Simulation summary

1. F2 I1 Na1 Pb1 (No. 63): r²SCAN distance to the next valence band 0.00 eV